First-principles data

GaAlAs2 in #6 by r2SCAN -> density 4.486 g/cm³, mean distance to the nearest neighbour 2.455 Å
Ga3AlO6 in #146 by PBE -> mean electron effective mass 0.26 electron masses